Simulation summary

crystal & space group & system & method & remark & result \\
\hline
reconstructed bare monoclinic HfO$_2$(001) with O then replaced by 2 F at 0.9 per nm² & - & recoil ejection of HfF from the surface, one trajectory at a recoil energy of 23.85 eV, collective outward-normal kick to HfF including bridging ligands, 6 Hf-O and 1 F-Hf surface bonds, Hf 1.42 Å below the highest atom, 1.06 nm² cell, 0 K, departing species defined as the kicked atoms and any ligands hanging on them, excluding any that split off & r²SCAN molecular dynamics & - & surface-ward force on the departing fragment at 315.27 fs -0.74 eV/Å \\
amorphous In-Zn mixed oxide with a molar In-to-Zn ratio of 1:2 & - & O atom (neighbours Zn at 1.95 Å (which has 4 O), Zn at 1.96 Å (4 O), In at 2.09 Å (5 O), Zn at 2.14 Å (4 O)), defect-free quenched configuration #7 & r2SCAN & not checked against measurements; a learned potential made the glass & ΔE$_B$(O 1s, initial state) with respect to the pristine-film O average 0.19 eV \\
OH-terminated Si(111) (one OH per surface Si atom) & - & In atom (in C2H6In; bonded to 2 C, and to O of the surface) of reacted InMe3 (split into C2H7InO (with OH from the slab, with no bond to the surface) and CH3 (on Si)), adsorbed at a surface density of 0.87 × 10¹⁴ per cm² & r²SCAN ΔSCF on r²SCAN+rVV10 geometries & its lab check passed, but had no case like this; an idealized termination; its calibration, in a metal, may not carry over; other products may be lower; less sure, as electrons probably drifted into a level that the hole pulls down & In 3d5/2 core-level binding energy (CLBE, from the surface's pre-adsorption vacuum level, aligned to one measured peak) 450.20 eV \\
corundum (aluminium oxide) & - & hafnium-calcium pair (Hf$_\text{Al}$–Ca$_\text{Al}$), charge state 0 & r2SCAN & such values missed their lab check, which had only other elements & mean initial-state Al 2p binding energy shift of 2 atoms at 2.9 Å from the defect centre, relative to the pristine crystal -0.10 eV; mean initial-state Al 2p binding energy shift of 3 atoms at 3.0 Å from the defect centre, relative to the pristine crystal 0.08 eV \\
amorphous In-Zn mixed oxide with a molar In-to-Zn ratio of 1:1 & - & In atom (bonded to 5 O at 2.06 to 2.17 Å), defect-free quenched configuration #5 & r2SCAN & such values missed their lab check, which had only other elements; a learned potential made the glass & ¹¹⁵In quadrupolar coupling constant C_Q -71 MHz; quadrupole asymmetry parameter η 0.50 \\
gas-phase ion-pair formation e⁻ + TeCl(NEt2) → Te(NEt2)⁺ + Cl⁻ + e⁻ & - & - & CCSD(T)//ωB97X-D3(BJ) & not checked against measurements; a ground state's spin is unsure & 0 K thermochemical threshold energy 6.40 eV \\
ordered Ga$_{0.5}$Al$_{0.5}$Sb & P$\bar{4}$m2 & potassium incorporated on the gallium sublattice (K$_\text{Ga}$), ordered phase of the alloy & r²SCAN+rVV10 with HSE06 band edges & a further charge may be stable & lowest stable defect charge state -2 e \\
amorphous Ga-Zn mixed oxide with a molar Ga-to-Zn ratio of 5:1 & - & O atom (bonded to 3 Ga; 2.05 Å from the defect) at interstitial H (charge +1; as a hydroxyl; nearest metals Ga at 2.3 Å, Ga at 2.4 Å, Ga at 2.7 Å, Ga at 2.9 Å and Ga at 3.1 Å) & r2SCAN & such values missed their lab check; a learned potential made the glass & electric quadrupole coupling constant C_Q of the O-17 nucleus 4.68 MHz; quadrupole asymmetry parameter η 0.39 \\
4H-SiC(0001) passivated by one H per top Si atom & - & reaction Si-H* + WF6 → Si-WF5* + HF (ligand exchange on a hydrogen-ended surface), periodic cell with a 0.98 nm² cross section & r²SCAN+rVV10 & on the hexagonally stacked one of this polytype's two terraces & length of the new tungsten–silicon bond in the reaction product 2.80 Å \\
the reaction SiH2I2* → SiHI2* + H* on Si-terminated Mo3Si(110) precovered with 3.0 CO per nm² & - & 1.35 nm² cell & optB88-vdW//rev-vdW-DF2 & not checked against measurements; it may split as it lands & reaction energy relative to isolated adsorbed species, without coadsorbate interactions -0.34 eV \\
Ge–Si bond cleavage in GeH$_2$(SiH$_3$)-SiH$_3$ (a cluster model of SiGe) by F⁻ in aqueous solution & - & no further explicit waters, etchant at 1 mol/L, direct path with no adduct & DLPNO-CCSD(T)/CBS//B3LYP-D4 plus ωB97M-V/SMD solvation & this method missed its lab check; the change with temperature is unreliable; rough, as its top isn't a saddle; with so few waters the barrier may be far off; ωB97M-V's barriers for Ge and SiGe are far above those from measured etch rates & log10 of the per-bond transition state theory rate in s⁻¹ at 80 °C in 1 M etchant -2.9 \\
Ru2Al3 & I4/mmm & Ru migration by the vacancy mechanism, self-diffusion & optB86b-vdW on r²SCAN geometries & not checked against measurements; activation energies built on it missed their lab check & E$_m$ in the (001) plane 2.97 eV; upper bound on the 3D migration barrier 6.39 eV \\
reaction of WOCl$_3$F with HF to form WOCl$_2$F$_2$ and HCl in the gas phase & - & - & PW6B95-D3(BJ)//ωB97X-D3(BJ) & the same calculation in ωB97M-V missed its lab check on transition metals' reaction enthalpies & molar reaction enthalpy Δ$_r$H at T = 298 K -23.0 kJ mol⁻¹ \\
dissociation of adsorbed SiH$_3$N(C(CH$_3$)(NCH(CH$_3$)$_2$))(CH(CH$_3$)$_2$) into adsorbed iPr-amd and adsorbed SiH$_3$ on the Ni/Si-terminated NiSi(010) surface (axes b < a < c) & - & iPr-amd: N,N'-diisopropylacetamidinate & harmonic transition-state theory on r²SCAN+rVV10//rev-vdW-DF2 & the same calculation in rev-vdW-DF2 missed its lab check on barriers; a lower, chelated state may have been missed; the surface itself rearranges; the barrier may be too low, as DFT didn't follow the whole path & log₁₀ of the forward rate constant k$_f$ (s⁻¹) at 200 °C 3.5; log₁₀ of the forward rate constant k$_f$ (s⁻¹) at 300 °C 5.4; log₁₀ of the forward rate constant k$_f$ (s⁻¹) at 400 °C 6.7 \\
gaseous MgF(NH2) & - & name: amidofluoromagnesium & binary-encounter-Bethe (BEB) theory on Hartree-Fock orbitals with an ωB97M-V threshold & this method missed its lab check & σ$_{max}$ (total electron-impact ionization) 6.02 Å² \\
amorphous Ga-Zn mixed oxide with a molar Ga-to-Zn ratio of 1:1 & - & O atom (bonded to 2 Ga and 1 Zn; 3.16 Å from the defect) at interstitial H (charge -1; as a hydroxyl; nearest metals Zn at 2.4 Å, Zn at 2.5 Å, Ga at 2.6 Å, Ga at 2.8 Å and Zn at 3.0 Å) & r2SCAN & such values missed their lab check; a learned potential made the glass; metals trap two of the electrons; includes a lasting rearrangement of the glass & electric quadrupole coupling constant C_Q of the O-17 nucleus 4.85 MHz; quadrupole asymmetry parameter η 0.78 \\
post-reaction complex of the gas-phase protolysis SiF$_3$NH$_2$ + NH$_3$ → SiF$_2$(NH$_2$)$_2$ + HF & - & S = 0 & ωB97X-D3(BJ) & - & Si–F distance (bond broken in the reaction) 3.33 Å; Si-F Mayer bond order (bond broken by the reaction) 0.03; H–N distance (bond broken in the reaction) 1.72 Å; H-N Mayer bond order (bond broken by the reaction) 0.13; distance between the Si and N atoms that become bonded in the reaction 1.73 Å; Mayer bond order of the Si–N bond formed in the reaction 1.12 \\
(Zn, Sn)-codoped w-GaN with Zn on 25% and Sn on 25% of cation sites & - & no applied stress, one quasirandom Ga$_{24}$Zn$_{12}$Sn$_{12}$N$_{48}$ supercell, single-domain homogeneous reversal by way of the h-BN-type structure & PBEsol & not checked against measurements & barrier height for polarization switching 334.7 meV per formula unit; ΔE between final and initial polarization states, E$_{final}$ − E$_{initial}$, with dopants kept on their original sites 1.4 meV per formula unit \\
clean Ir(111) & - & band of the Zn-C stretch of CH2 bonded to C and Zn (one mode per cell) at the reacting site before the step ZnEt* → Zn* + Et* (earlier: ZnEt2 dissociates at its bond to Et), lateral cell size 1.0 nm² & r²SCAN+rVV10 & noisy force constants & Cartesian spring constant between the bonded atoms along the internuclear axis 9.2 eV/Å² \\
amorphous In-Ga mixed oxide with a molar In-to-Ga ratio of 1:5 & - & O atom (bonded to 1 In and 2 Ga; 2.73 Å from the defect) at interstitial H (charge -1; as H on metal; nearest metals Ga at 1.6 Å, In at 2.0 Å, In at 3.3 Å, Ga at 3.4 Å and Ga at 3.5 Å) & r2SCAN & such values missed their lab check; a learned potential made the glass; usually not the lowest form at this charge; the sign means little, as η is near 1 & electric quadrupole coupling constant C_Q of the O-17 nucleus 4.79 MHz; quadrupole asymmetry parameter η 0.92 \\
amorphous In-Ga-Zn oxide (In:Ga:Zn = 1:1:4) & - & Zn atom (with a share of the trapped electrons; neighbours O at 2.03, 2.03 and 2.10 Å; nearest metal Ga at 2.49 Å; 1.74 Å from the defect) at an O vacancy holding one H (charge -1; as H on metal; the missing O was bonded to 1 Ga and 2 Zn; nearest metals Ga at 1.6 Å, Zn at 1.7 Å, Zn at 2.3 Å, Zn at 3.1 Å and Zn at 3.2 Å) & LAK on r²SCAN geometries & such values missed their lab check; a learned potential made the glass; metals trap two of the electrons, and in HSE06 such forms are almost never as stable as charge +1; the sign means little, as η is near 1 & ⁶⁷Zn NQCC (C_Q) -17.9 MHz; quadrupole asymmetry parameter η 0.93 \\
reaction of Ta(OH)$_2$F$_3$ with H$_2$O to form Ta(OH)$_3$F$_2$ and HF in the gas phase & - & - & ωB97X-D3(BJ) & - & entropy of the singlet transition state relative to the separated reactants at 298 K and 1 bar -137.5 J/(mol K); ZPE correction to the singlet barrier height measured from the isolated reactants 3.6 kJ mol⁻¹ \\
TeO$_2$ with an amorphous structure & - & reaction Te-O + HF → Te-F + H-O of one molecule with one Te-O bond, transition state for one 1.89 Å Te–O bond chosen for a low TS energy, attacked Te bonded to 4 O, leaving O bonded to 2 Te with a bond angle of 107° & r²SCAN+rVV10 & a learned potential made the glass; the highest of 3 saddles & Bader charge on Te at the site of attack 2.34 e; atoms-in-molecules (AIM) net charge of the leaving oxygen -1.18 e; QTAIM charge of the molecule's F atom -0.80 e; Bader charge on the transferred H atom 0.68 e \\
P42/nmc tetragonal ZrO$_2$, La on 6.25% of cation sites, compensating O vacancies on 1.56% of O sites & - & film constrained in plane to the (001) net of the polar phase, biaxially strained by -1%, own lowest-energy orientation, alloy modeled by one Zr$_{30}$La$_2$O$_{63}$ SQS & PBEsol & the same calculation in r2SCAN+rVV10 missed its lab check & energy relative to the polar orthorhombic Pca2_1 film 0.4 meV per formula unit \\